Computed values

DFT (PBE) predicts that a Sn_Al center (site 5 of 6) in Al₆As₄PSb (No. 8) (substituted fraction x = 1/12) (remark: doubtful) has a ΔE_sub of 1.47 eV.